Calculations on Hf₆Zr₂C₄N (space group C2/m, No. 12) with r²SCAN yield a ρ of 11.06 g/cm³, a mean nearest-neighbor separation of 2.266 Å, a lattice parameter along the a axis of 11.34 Å, a b-axis lattice constant of 6.532 Å, a unit-cell edge length c of 6.465 Å and a β (conventional cell) of 124.4 degrees.